Relaxed structures from a DFT study of the reaction O-InEt2* + NH3 → O-InEt(NH2)* + C2H6 (co-reactant's ligand exchange; following O-H* + InEt3 → O-InEt2* + C2H6; the grafted In is bonded to one O and one OH of the surface) on α-cristobalite SiO2(101) with 4.9 single silanols per nm²

They can include metastable forms, forms that only their symmetry keeps from distorting, and reference structures, such as a clean host or a free molecule. Many lattices were held, and may come from another functional. Learned potentials proposed many of the starting structures, and made any amorphous part.

A slab (4 C, 28 H, 1 In, 1 N, 64 O and 32 Si atoms), relaxed in r2SCAN+rVV10 with the first 40 atoms held:
130
Lattice="12.8567 0 0 -2.0524 12.6918 0 0 0 25" pbc="T T F"
H 7.08 2.814 6
H 3.353 5.987 6
H -0.375 9.16 6
H 8.755 12.333 6
H 1.73 0.184 6.474
H 10.859 3.357 6.474
H 7.132 6.53 6.474
H 3.405 9.703 6.474
O 5.86 1.102 7.332
O 2.133 4.275 7.332
O 11.262 7.448 7.332
O 7.535 10.621 7.332
Si 6.589 2.542 7.355
Si 2.862 5.715 7.355
Si -0.866 8.888 7.355
Si 8.264 12.061 7.355
Si 2.254 0.294 7.843
O 9.266 0.518 7.774
Si 11.383 3.467 7.843
O 5.539 3.691 7.774
Si 7.656 6.64 7.843
O 1.812 6.864 7.774
Si 3.929 9.813 7.843
O 10.942 10.037 7.774
O 0 2.816 7.898
O 9.129 5.989 7.898
O 5.402 9.162 7.898
O 1.675 12.335 7.898
Si 5.232 0.017 8.345
O 2.383 1.84 8.29
Si 1.505 3.19 8.345
O 11.512 5.013 8.29
Si 10.634 6.363 8.345
O 7.785 8.186 8.29
Si 6.907 9.536 8.345
O 4.058 11.358 8.29
O 7.806 2.577 8.414
O 4.078 5.75 8.414
O 0.351 8.923 8.414
O 9.48 12.096 8.414
Si 9.106 1.719 8.856
O 10.408 2.677 8.867
Si 5.377 4.892 8.859
O 6.681 5.846 8.867
Si 1.651 8.07 8.858
O 2.959 9.017 8.864
Si 10.779 11.238 8.854
O -0.776 12.194 8.866
O 5.278 0.647 9.824
O 1.514 3.833 9.824
O 10.651 6.997 9.827
O 6.932 10.175 9.824
O 10.561 10.662 10.348
O 8.922 1.154 10.361
O 5.172 4.338 10.367
O 1.451 7.544 10.373
Si 4.562 0.395 11.245
O 0.024 2.183 11.236
O 9.15 5.347 11.228
O 5.458 8.504 11.223
O 1.704 11.689 11.212
Si 0.825 3.593 11.257
Si 9.952 6.758 11.255
Si 6.24 9.926 11.252
O 3.565 1.641 11.512
O -0.178 4.815 11.588
O 8.939 7.976 11.57
O 5.216 11.133 11.571
Si 9.355 1.372 11.908
Si 5.603 4.535 11.918
Si 1.883 7.782 11.92
Si 11.04 10.871 11.883
O -0.352 10.266 12.126
O 10.827 0.782 12.203
O 7.082 3.95 12.183
O 3.353 7.164 12.185
O 9.45 2.939 12.291
O 5.694 6.099 12.32
O 1.998 9.331 12.349
O -1.72 12.442 12.256
O 5.713 0.415 12.389
Si 12.385 1.141 12.386
O 1.981 3.593 12.391
Si 8.633 4.327 12.387
O 11.093 6.771 12.402
Si 4.909 7.507 12.388
O 7.388 9.951 12.395
Si 1.177 10.74 12.448
Si 3.298 2.702 12.704
Si -0.42 5.932 12.74
Si 8.714 9.086 12.732
Si 4.986 12.247 12.727
O 8.295 0.569 12.832
O 4.555 3.716 12.848
O 0.824 6.957 12.833
O 9.979 10.088 12.835
O -0.179 1.818 13.845
O 8.883 5.045 13.834
O 5.173 8.248 13.825
O 1.365 11.532 13.814
H 3.189 0.915 14.028
H 0.764 1.841 14.082
O 2.929 1.857 14.051
H 6.09 8.21 14.141
O 8.377 8.333 14.141
H 4.915 10.509 14.128
O 4.729 11.461 14.143
H 9.795 5.003 14.158
O -0.747 5.193 14.158
H 8.67 7.416 14.226
H -0.397 4.302 14.28
H 5.832 1.746 14.624
H 2.349 8.203 14.649
In 2.487 11.443 15.642
H 7.009 1.015 15.711
C 6.056 1.549 15.677
C 2.185 8.305 15.721
H 1.108 8.449 15.864
H -0.314 12.06 15.871
H 4.078 9.277 16.089
H 6.21 2.525 16.152
H 2.438 7.34 16.176
H -0.223 10.468 16.183
H 3.998 1.324 16.312
C 3.017 9.444 16.297
C 4.937 0.765 16.358
N 0.169 11.37 16.438
H 5.166 0.634 17.423
H 2.926 9.475 17.39
H -0.064 11.543 17.41

A slab (4 C, 28 H, 1 In, 1 N, 64 O and 32 Si atoms), relaxed in r2SCAN+rVV10 with the first 40 atoms held:
130
Lattice="12.8567 0 0 -2.0524 12.6918 0 0 0 25" pbc="T T F"
H 7.08 2.814 6
H 3.353 5.987 6
H -0.375 9.16 6
H 8.755 12.333 6
H 1.73 0.184 6.474
H 10.859 3.357 6.474
H 7.132 6.53 6.474
H 3.405 9.703 6.474
O 5.86 1.102 7.332
O 2.133 4.275 7.332
O 11.262 7.448 7.332
O 7.535 10.621 7.332
Si 6.589 2.542 7.355
Si 2.862 5.715 7.355
Si -0.866 8.888 7.355
Si 8.264 12.061 7.355
Si 2.254 0.294 7.843
O 9.266 0.518 7.774
Si 11.383 3.467 7.843
O 5.539 3.691 7.774
Si 7.656 6.64 7.843
O 1.812 6.864 7.774
Si 3.929 9.813 7.843
O 10.942 10.037 7.774
O 0 2.816 7.898
O 9.129 5.989 7.898
O 5.402 9.162 7.898
O 1.675 12.335 7.898
Si 5.232 0.017 8.345
O 2.383 1.84 8.29
Si 1.505 3.19 8.345
O 11.512 5.013 8.29
Si 10.634 6.363 8.345
O 7.785 8.186 8.29
Si 6.907 9.536 8.345
O 4.058 11.358 8.29
O 7.806 2.577 8.414
O 4.078 5.75 8.414
O 0.351 8.923 8.414
O 9.48 12.096 8.414
Si 9.11 1.721 8.852
O 10.408 2.679 8.868
Si 5.378 4.894 8.857
O 6.682 5.848 8.867
Si 1.651 8.065 8.855
O 2.956 9.019 8.866
Si 10.777 11.236 8.853
O -0.775 12.191 8.867
O 5.227 0.642 9.841
O 1.513 3.847 9.812
O 10.654 7.006 9.825
O 6.953 10.177 9.822
O 10.542 10.652 10.34
O 8.943 1.148 10.359
O 5.187 4.345 10.367
O 1.461 7.482 10.35
O 0.071 2.172 11.236
O 9.175 5.344 11.221
O 5.446 8.511 11.197
Si 6.25 9.916 11.238
Si 4.532 0.422 11.288
Si 0.84 3.601 11.251
Si 9.966 6.761 11.256
O 1.687 11.709 11.268
O 5.225 11.131 11.54
O 3.573 1.667 11.645
O -0.198 4.802 11.572
O 8.939 7.966 11.583
Si 9.404 1.369 11.898
Si 5.632 4.557 11.912
Si 1.901 7.726 11.892
Si 11.042 10.852 11.87
O -0.36 10.206 12.069
O 10.873 0.792 12.209
O 7.107 3.953 12.175
O 3.378 7.123 12.175
O -1.689 12.419 12.237
O 9.467 2.933 12.285
O 5.756 6.126 12.3
O 2.021 9.286 12.256
O 5.729 0.412 12.408
Si 12.444 1.131 12.392
O 2.001 3.661 12.365
Si 8.658 4.326 12.378
O 11.109 6.776 12.402
Si 4.925 7.505 12.366
O 7.377 9.939 12.399
Si 1.162 10.663 12.422
Si -0.415 5.914 12.731
Si 8.714 9.082 12.738
Si 5.016 12.257 12.67
O 8.337 0.547 12.815
Si 3.298 2.787 12.802
O 0.848 6.921 12.827
O 9.973 10.088 12.83
O 4.589 3.779 12.864
O -0.111 1.803 13.844
O 8.913 5.038 13.827
O 5.186 8.271 13.798
O 1.336 11.307 13.853
H 0.823 1.794 14.125
H 9.832 5.001 14.136
O -0.759 5.174 14.145
H 6.097 8.194 14.125
O 8.363 8.338 14.148
H 5.032 10.511 14.093
O 4.738 11.44 14.1
O 2.899 2.145 14.214
H -0.362 4.307 14.296
H 8.693 7.436 14.254
H 3.61 1.634 14.773
H 10.121 1.859 14.949
H 7.665 2.492 14.905
H 2.689 8.306 14.901
H 5.627 1.318 15.184
In 2.716 11.536 15.342
N 4.772 0.924 15.572
H 7.893 0.925 15.696
H 1.166 8.76 15.653
C 8.11 1.995 15.774
C 9.611 2.238 15.838
H 9.835 3.305 15.919
C 2.221 8.559 15.855
H 2.274 7.667 16.488
C 2.918 9.744 16.519
H 4.782 1.203 16.55
H 10.058 1.741 16.703
H 7.605 2.377 16.666
H 3.988 9.556 16.651
H 2.508 9.951 17.511

A slab (4 C, 28 H, 1 In, 1 N, 64 O and 32 Si atoms), relaxed in r2SCAN+rVV10 with the first 40 atoms held:
130
Lattice="12.8567 0 0 -2.0524 12.6918 0 0 0 25" pbc="T T F"
H 7.08 2.814 6
H 3.353 5.987 6
H -0.375 9.16 6
H 8.755 12.333 6
H 1.73 0.184 6.474
H 10.859 3.357 6.474
H 7.132 6.53 6.474
H 3.405 9.703 6.474
O 5.86 1.102 7.332
O 2.133 4.275 7.332
O 11.262 7.448 7.332
O 7.535 10.621 7.332
Si 6.589 2.542 7.355
Si 2.862 5.715 7.355
Si -0.866 8.888 7.355
Si 8.264 12.061 7.355
Si 2.254 0.294 7.843
O 9.266 0.518 7.774
Si 11.383 3.467 7.843
O 5.539 3.691 7.774
Si 7.656 6.64 7.843
O 1.812 6.864 7.774
Si 3.929 9.813 7.843
O 10.942 10.037 7.774
O 0 2.816 7.898
O 9.129 5.989 7.898
O 5.402 9.162 7.898
O 1.675 12.335 7.898
Si 5.232 0.017 8.345
O 2.383 1.84 8.29
Si 1.505 3.19 8.345
O 11.512 5.013 8.29
Si 10.634 6.363 8.345
O 7.785 8.186 8.29
Si 6.907 9.536 8.345
O 4.058 11.358 8.29
O 7.806 2.577 8.414
O 4.078 5.75 8.414
O 0.351 8.923 8.414
O 9.48 12.096 8.414
Si 9.109 1.722 8.846
O 10.409 2.679 8.865
Si 5.377 4.889 8.856
O 6.679 5.848 8.866
Si 1.65 8.069 8.86
O 2.961 9.014 8.866
Si 10.774 11.237 8.85
O -0.774 12.187 8.868
O 5.301 0.637 9.83
O 1.538 3.833 9.824
O 10.667 7.009 9.821
O 6.897 10.158 9.838
O 8.944 1.147 10.346
O 5.184 4.293 10.348
O 10.505 10.665 10.335
O 1.444 7.542 10.375
O 0.119 2.122 11.216
O 9.169 5.356 11.203
O 1.815 11.602 11.192
Si 4.612 0.341 11.256
Si 0.887 3.549 11.268
Si 9.986 6.755 11.254
O 5.513 8.504 11.345
Si 6.277 9.933 11.309
O 3.571 1.546 11.543
O -0.147 4.738 11.624
O 8.978 7.966 11.6
O 5.267 11.141 11.675
Si 11.071 10.831 11.843
Si 9.441 1.395 11.865
Si 5.648 4.472 11.891
Si 1.904 7.725 11.92
O -0.318 10.189 11.926
O 10.896 0.763 12.144
O 7.14 3.898 12.129
O 3.38 7.103 12.13
O 9.558 2.964 12.228
Si 8.68 4.314 12.35
O 5.729 6.037 12.279
O -1.656 12.389 12.257
O 5.749 0.387 12.415
Si 12.457 1.094 12.366
O 2.051 3.543 12.393
O 11.141 6.734 12.387
Si 4.927 7.43 12.415
O 1.999 9.26 12.416
O 7.473 9.984 12.399
Si 1.172 10.675 12.381
Si 3.353 2.631 12.726
O 8.373 0.648 12.819
O 4.625 3.634 12.83
Si -0.392 5.875 12.752
O 0.875 6.872 12.84
Si 8.768 9.083 12.753
O 10.064 10.048 12.849
Si 5.07 12.317 12.773
O 1.223 11.484 13.748
O -0.147 1.782 13.826
O 8.908 5.007 13.811
O 5.082 8.02 13.927
H 3.201 0.861 14.067
H 0.775 1.755 14.129
O 3.016 1.821 14.099
H 9.82 4.975 14.139
O -0.748 5.156 14.174
H 5.988 8.18 14.226
O 8.4 8.361 14.168
H -0.41 4.261 14.302
H 8.735 7.467 14.304
H -0.634 8.788 14.319
O 4.943 11.695 14.282
H 5.715 11.846 14.833
H 3.203 8.951 14.962
H 3.651 10.493 15.174
C -0.346 8.806 15.375
H 0.304 7.939 15.529
N 3.062 9.755 15.571
In 0.885 10.573 15.652
H 4.903 0.402 15.788
H 10.735 7.777 16.12
H 10.567 9.529 16.057
C 11.274 8.722 16.268
H 3.46 9.507 16.472
H 2.48 0.351 16.615
C 4.63 0.176 16.823
C 1.164 12.297 16.934
H 3.33 12.169 17.206
H -1.33 8.78 17.332
H 4.74 1.106 17.395
H 0.921 12.049 17.971

A slab (4 C, 28 H, 1 In, 1 N, 64 O and 32 Si atoms), relaxed in r2SCAN+rVV10 with the first 40 atoms held:
130
Lattice="12.8567 0 0 -2.0524 12.6918 0 0 0 25" pbc="T T F"
H 7.08 2.814 6
H 3.353 5.987 6
H -0.375 9.16 6
H 8.755 12.333 6
H 1.73 0.184 6.474
H 10.859 3.357 6.474
H 7.132 6.53 6.474
H 3.405 9.703 6.474
O 5.86 1.102 7.332
O 2.133 4.275 7.332
O 11.262 7.448 7.332
O 7.535 10.621 7.332
Si 6.589 2.542 7.355
Si 2.862 5.715 7.355
Si -0.866 8.888 7.355
Si 8.264 12.061 7.355
Si 2.254 0.294 7.843
O 9.266 0.518 7.774
Si 11.383 3.467 7.843
O 5.539 3.691 7.774
Si 7.656 6.64 7.843
O 1.812 6.864 7.774
Si 3.929 9.813 7.843
O 10.942 10.037 7.774
O 0 2.816 7.898
O 9.129 5.989 7.898
O 5.402 9.162 7.898
O 1.675 12.335 7.898
Si 5.232 0.017 8.345
O 2.383 1.84 8.29
Si 1.505 3.19 8.345
O 11.512 5.013 8.29
Si 10.634 6.363 8.345
O 7.785 8.186 8.29
Si 6.907 9.536 8.345
O 4.058 11.358 8.29
O 7.806 2.577 8.414
O 4.078 5.75 8.414
O 0.351 8.923 8.414
O 9.48 12.096 8.414
Si 9.106 1.72 8.849
Si 10.774 11.238 8.849
O 10.409 2.675 8.866
Si 5.377 4.891 8.858
O 6.682 5.846 8.867
Si 1.651 8.071 8.865
O 2.961 9.015 8.864
O -0.775 12.189 8.868
O 5.306 0.63 9.83
O 1.534 3.807 9.838
O 10.66 6.999 9.826
O 6.929 10.17 9.827
O 8.904 1.151 10.347
O 10.506 10.665 10.334
O 5.177 4.329 10.363
O 1.452 7.569 10.391
Si 4.597 0.344 11.248
O 0.049 2.138 11.233
O 9.179 5.322 11.211
O 5.489 8.471 11.231
O 1.757 11.627 11.186
Si 0.867 3.537 11.28
Si 9.974 6.735 11.255
Si 6.258 9.9 11.263
O 3.578 1.573 11.512
O -0.129 4.762 11.625
O 8.952 7.937 11.594
O 5.226 11.095 11.604
Si 9.371 1.36 11.881
Si 5.622 4.509 11.912
Si 1.885 7.778 11.945
Si 11.028 10.839 11.854
O -0.36 10.208 11.988
O 10.834 0.735 12.129
O 7.11 3.934 12.16
O 3.363 7.168 12.182
O 9.488 2.923 12.275
O 5.691 6.068 12.335
O -1.707 12.402 12.265
O 5.729 0.362 12.413
Si 12.383 1.095 12.368
O 2.015 3.491 12.423
Si 8.661 4.305 12.37
O 11.124 6.731 12.392
Si 4.921 7.485 12.396
O 1.969 9.315 12.434
O 7.414 9.927 12.394
Si 1.131 10.719 12.402
Si 3.355 2.625 12.72
Si 8.73 9.056 12.746
Si 5.029 12.227 12.744
O 8.309 0.582 12.817
O 4.593 3.665 12.839
Si -0.395 5.893 12.753
O 10.002 10.049 12.832
O 0.846 6.921 12.851
O 1.176 11.587 13.736
O -0.258 1.785 13.834
O 8.905 5.019 13.821
O 5.171 8.222 13.835
H 3.115 0.776 13.909
O 3.137 1.749 14.084
H 9.819 4.986 14.143
H 0.609 1.646 14.236
O -0.742 5.171 14.175
H 6.086 8.218 14.154
O 8.388 8.318 14.16
H 4.832 10.549 14.208
O 4.89 11.515 14.206
H -0.395 4.28 14.305
H 8.688 7.405 14.257
H -1.773 11.657 14.84
H 2.983 9.228 15.075
H 0.851 7.881 15.363
H 3.685 12.429 15.447
H 4.587 0.922 15.514
In 1.245 11.119 15.825
C -1.808 11.626 15.932
N 4.932 0.082 15.977
C 2.394 9.292 15.995
H 2.195 7.128 16.206
C 1.563 8.023 16.18
H 10.857 10.586 16.213
H 10.174 12.213 16.239
H 1.689 0.521 16.304
C -0.515 12.155 16.553
H 3.107 9.413 16.818
H 5.25 0.343 16.905
H 0.989 8.043 17.112
H -0.555 12.097 17.645

A slab (4 C, 28 H, 1 In, 1 N, 64 O and 32 Si atoms), relaxed in r2SCAN+rVV10 with the first 40 atoms held:
130
Lattice="12.8567 0 0 -2.0524 12.6918 0 0 0 25" pbc="T T F"
H 7.08 2.814 6
H 3.353 5.987 6
H -0.375 9.16 6
H 8.755 12.333 6
H 1.73 0.184 6.474
H 10.859 3.357 6.474
H 7.132 6.53 6.474
H 3.405 9.703 6.474
O 5.86 1.102 7.332
O 2.133 4.275 7.332
O 11.262 7.448 7.332
O 7.535 10.621 7.332
Si 6.589 2.542 7.355
Si 2.862 5.715 7.355
Si -0.866 8.888 7.355
Si 8.264 12.061 7.355
Si 2.254 0.294 7.843
O 9.266 0.518 7.774
Si 11.383 3.467 7.843
O 5.539 3.691 7.774
Si 7.656 6.64 7.843
O 1.812 6.864 7.774
Si 3.929 9.813 7.843
O 10.942 10.037 7.774
O 0 2.816 7.898
O 9.129 5.989 7.898
O 5.402 9.162 7.898
O 1.675 12.335 7.898
Si 5.232 0.017 8.345
O 2.383 1.84 8.29
Si 1.505 3.19 8.345
O 11.512 5.013 8.29
Si 10.634 6.363 8.345
O 7.785 8.186 8.29
Si 6.907 9.536 8.345
O 4.058 11.358 8.29
O 7.806 2.577 8.414
O 4.078 5.75 8.414
O 0.351 8.923 8.414
O 9.48 12.096 8.414
Si 9.105 1.72 8.851
O 10.409 2.675 8.866
Si 5.377 4.891 8.858
O 6.681 5.845 8.867
Si 1.651 8.07 8.863
O 2.961 9.015 8.865
Si 10.774 11.238 8.851
O -0.775 12.187 8.868
O 5.31 0.641 9.825
O 1.533 3.807 9.838
O 10.663 6.997 9.827
O 6.925 10.168 9.829
O 10.5 10.671 10.338
O 8.91 1.152 10.351
O 5.172 4.329 10.363
O 1.453 7.555 10.384
Si 4.6 0.344 11.238
O 0.057 2.127 11.229
O 9.183 5.316 11.209
O 5.498 8.464 11.237
O 1.768 11.623 11.152
Si 0.866 3.532 11.277
Si 9.978 6.73 11.255
Si 6.263 9.895 11.268
O 3.572 1.565 11.508
O -0.133 4.752 11.625
O 8.956 7.932 11.593
O 5.229 11.085 11.62
Si 9.37 1.358 11.888
Si 5.619 4.503 11.911
Si 1.889 7.768 11.935
Si 11.03 10.838 11.857
O -0.355 10.21 11.967
O 10.836 0.739 12.142
O 7.109 3.929 12.15
O 3.366 7.161 12.176
O 9.485 2.921 12.287
O 5.691 6.06 12.342
O -1.709 12.397 12.281
O 5.73 0.363 12.404
Si 12.388 1.095 12.373
O 2.016 3.491 12.419
Si 8.657 4.304 12.369
O 11.127 6.723 12.393
Si 4.923 7.479 12.399
O 1.974 9.31 12.406
O 7.426 9.925 12.393
Si 1.141 10.716 12.366
Si 3.351 2.618 12.716
Si 8.738 9.049 12.748
O 8.309 0.575 12.82
O 4.593 3.653 12.838
Si -0.392 5.886 12.753
O 0.848 6.915 12.844
O 10.014 10.038 12.839
Si 5.023 12.225 12.751
O 1.202 11.588 13.697
O -0.244 1.796 13.833
O 8.889 5.028 13.817
O 5.169 8.217 13.839
H 3.113 0.766 13.893
O 3.113 1.738 14.076
H 0.65 1.719 14.193
H 9.797 4.989 14.153
O -0.729 5.164 14.178
H 8.673 7.385 14.242
H 6.084 8.21 14.159
O 8.394 8.307 14.16
H 4.832 10.555 14.221
O 4.858 11.523 14.217
H -0.408 4.261 14.294
H 2.87 9.1 15.091
H 0.7 7.803 15.369
H -1.225 12.289 15.511
H 3.554 12.378 15.454
H 4.464 0.867 15.592
In 1.131 11.038 15.758
N 4.805 0.002 16.009
C 2.258 9.203 15.993
C 1.394 7.958 16.199
H 2.004 7.05 16.274
C -0.727 11.941 16.424
H 10.915 10.136 16.604
H 2.954 9.334 16.83
H 5.133 0.212 16.945
H 1.563 0.143 17.011
H 0.796 8.024 17.113
C -1.646 11.001 17.205
H 10.288 11.501 17.521
H -1.164 10.615 18.108

A slab (4 C, 28 H, 1 In, 1 N, 64 O and 32 Si atoms), relaxed in r2SCAN+rVV10 with the first 40 atoms held:
130
Lattice="12.8567 0 0 -2.0524 12.6918 0 0 0 25" pbc="T T F"
H 7.08 2.814 6
H 3.353 5.987 6
H -0.375 9.16 6
H 8.755 12.333 6
H 1.73 0.184 6.474
H 10.859 3.357 6.474
H 7.132 6.53 6.474
H 3.405 9.703 6.474
O 5.86 1.102 7.332
O 2.133 4.275 7.332
O 11.262 7.448 7.332
O 7.535 10.621 7.332
Si 6.589 2.542 7.355
Si 2.862 5.715 7.355
Si -0.866 8.888 7.355
Si 8.264 12.061 7.355
Si 2.254 0.294 7.843
O 9.266 0.518 7.774
Si 11.383 3.467 7.843
O 5.539 3.691 7.774
Si 7.656 6.64 7.843
O 1.812 6.864 7.774
Si 3.929 9.813 7.843
O 10.942 10.037 7.774
O 0 2.816 7.898
O 9.129 5.989 7.898
O 5.402 9.162 7.898
O 1.675 12.335 7.898
Si 5.232 0.017 8.345
O 2.383 1.84 8.29
Si 1.505 3.19 8.345
O 11.512 5.013 8.29
Si 10.634 6.363 8.345
O 7.785 8.186 8.29
Si 6.907 9.536 8.345
O 4.058 11.358 8.29
O 7.806 2.577 8.414
O 4.078 5.75 8.414
O 0.351 8.923 8.414
O 9.48 12.096 8.414
Si 9.11 1.722 8.84
Si 10.778 11.239 8.846
O 10.407 2.682 8.865
Si 5.377 4.889 8.856
O 6.678 5.848 8.866
Si 1.65 8.068 8.861
O 2.959 9.016 8.866
O -0.774 12.192 8.867
O 5.285 0.621 9.839
O 1.548 3.847 9.817
O 10.646 7.008 9.826
O 6.893 10.154 9.841
O 8.955 1.121 10.328
O 5.186 4.288 10.346
O 10.535 10.666 10.332
O 1.446 7.537 10.376
O 0.096 2.168 11.202
O 9.113 5.417 11.242
Si 4.601 0.356 11.276
Si 0.883 3.583 11.256
Si 9.965 6.793 11.268
O 5.456 8.534 11.343
Si 6.246 9.948 11.304
O 1.78 11.631 11.261
O 3.577 1.578 11.555
O -0.144 4.782 11.595
O 9.001 8.038 11.62
O 5.259 11.181 11.653
Si 9.455 1.413 11.837
Si 11.082 10.876 11.839
Si 5.651 4.484 11.887
Si 1.9 7.726 11.922
O -0.33 10.196 11.998
O 10.904 0.777 12.145
O 9.573 2.991 12.135
O 7.132 3.891 12.141
O 3.367 7.085 12.147
O 5.74 6.057 12.245
O -1.617 12.443 12.207
Si 12.464 1.127 12.35
O 5.745 0.41 12.431
O 2.038 3.571 12.389
Si 8.672 4.316 12.353
O 11.124 6.745 12.396
Si 4.915 7.433 12.409
O 2.012 9.261 12.403
O 7.419 9.983 12.418
Si 1.172 10.665 12.439
Si 3.345 2.67 12.728
Si -0.403 5.893 12.744
O 8.377 0.696 12.8
O 4.613 3.675 12.836
O 0.852 6.902 12.85
Si 8.762 9.158 12.766
O 10.021 10.167 12.839
Si 5.083 12.355 12.757
O -0.133 1.801 13.815
O 8.912 4.909 13.847
O 1.247 11.415 13.836
O 5.09 8.005 13.927
H 3.215 0.925 14.12
H 0.791 1.778 14.112
O 2.994 1.874 14.108
H 9.834 4.937 14.14
O -0.747 5.15 14.157
H 6.001 8.123 14.23
O 8.432 8.484 14.211
H -0.391 4.261 14.281
H -1.272 8.805 14.278
O 5.015 11.736 14.271
H 9.072 7.865 14.576
H 5.81 11.914 14.783
H 3.49 9.006 15.14
H 3.912 10.57 15.241
H 0.858 7.965 15.299
C -1.225 8.538 15.335
H 11.244 7.513 15.434
H 5.027 0.495 15.647
N 3.345 9.847 15.697
In 1.151 10.587 15.799
C 0.202 8.633 15.867
H 10.946 9.205 15.867
H 2.622 0.414 16.558
H 3.756 9.667 16.608
C 4.784 0.377 16.707
H 0.249 8.303 16.911
C 1.356 12.435 16.918
H 3.529 12.461 17.149
H 4.85 1.372 17.163
H 1.159 12.27 17.981

A slab (2 C, 22 H, 1 In, 1 N, 64 O and 32 Si atoms), relaxed in r2SCAN+rVV10 with the first 40 atoms held:
122
Lattice="12.8567 0 0 -2.0524 12.6918 0 0 0 25" pbc="T T F"
H 7.08 2.814 6
H 3.353 5.987 6
H -0.375 9.16 6
H 8.755 12.333 6
H 1.73 0.184 6.474
H 10.859 3.357 6.474
H 7.132 6.53 6.474
H 3.405 9.703 6.474
O 5.86 1.102 7.332
O 2.133 4.275 7.332
O 11.262 7.448 7.332
O 7.535 10.621 7.332
Si 6.589 2.542 7.355
Si 2.862 5.715 7.355
Si -0.866 8.888 7.355
Si 8.264 12.061 7.355
Si 2.254 0.294 7.843
O 9.266 0.518 7.774
Si 11.383 3.467 7.843
O 5.539 3.691 7.774
Si 7.656 6.64 7.843
O 1.812 6.864 7.774
Si 3.929 9.813 7.843
O 10.942 10.037 7.774
O 0 2.816 7.898
O 9.129 5.989 7.898
O 5.402 9.162 7.898
O 1.675 12.335 7.898
Si 5.232 0.017 8.345
O 2.383 1.84 8.29
Si 1.505 3.19 8.345
O 11.512 5.013 8.29
Si 10.634 6.363 8.345
O 7.785 8.186 8.29
Si 6.907 9.536 8.345
O 4.058 11.358 8.29
O 7.806 2.577 8.414
O 4.078 5.75 8.414
O 0.351 8.923 8.414
O 9.48 12.096 8.414
Si 9.108 1.72 8.854
O 10.407 2.678 8.867
Si 5.378 4.894 8.857
O 6.682 5.848 8.865
Si 1.651 8.066 8.854
O 2.956 9.019 8.865
Si 10.777 11.236 8.853
O -0.776 12.191 8.866
O 5.23 0.645 9.839
O 1.515 3.844 9.814
O 10.653 7.005 9.824
O 6.96 10.181 9.818
O 1.462 7.484 10.35
O 10.544 10.651 10.339
O 8.937 1.148 10.361
O 5.191 4.346 10.367
O 0.07 2.171 11.238
O 9.187 5.34 11.231
O 5.457 8.513 11.192
Si 6.26 9.919 11.234
Si 4.536 0.422 11.286
Si 0.843 3.598 11.255
Si 9.972 6.759 11.259
O 1.69 11.71 11.259
O 5.234 11.133 11.533
O 3.58 1.668 11.646
O -0.19 4.803 11.576
O 8.943 7.963 11.586
Si 9.404 1.365 11.9
Si 5.641 4.559 11.91
Si 1.91 7.729 11.888
Si 11.049 10.85 11.867
O -0.351 10.206 12.063
O 10.873 0.779 12.193
O 7.115 3.953 12.172
O 3.388 7.125 12.161
O -1.684 12.417 12.233
O 9.475 2.927 12.29
O 5.765 6.129 12.296
O 2.032 9.29 12.252
O 5.732 0.405 12.407
Si 12.441 1.124 12.389
O 2.003 3.653 12.37
Si 8.666 4.32 12.386
O 11.12 6.781 12.399
Si 4.933 7.508 12.36
O 7.387 9.945 12.393
Si 1.17 10.666 12.416
Si -0.404 5.919 12.732
Si 8.72 9.083 12.737
Si 5.02 12.252 12.668
O 8.335 0.55 12.823
Si 3.308 2.789 12.803
O 0.86 6.924 12.826
O 9.984 10.082 12.828
O 4.594 3.785 12.861
O -0.125 1.793 13.845
O 8.918 5.022 13.84
O 5.191 8.276 13.792
O 1.346 11.314 13.845
H 0.805 1.779 14.134
H 6.099 8.193 14.126
O 8.357 8.349 14.15
H 5.039 10.497 14.083
O 4.742 11.426 14.093
O 2.925 2.148 14.221
H 9.835 4.991 14.153
O -0.746 5.187 14.15
H -0.34 4.326 14.31
H 8.711 7.461 14.284
H 3.644 1.642 14.765
H 2.709 8.288 14.925
H 5.677 1.298 15.123
In 2.729 11.527 15.335
N 4.834 0.918 15.549
H 1.164 8.752 15.626
C 2.213 8.553 15.861
H 4.875 1.209 16.522
H 2.246 7.669 16.506
C 2.889 9.745 16.534
H 3.953 9.558 16.709
H 2.444 9.965 17.509
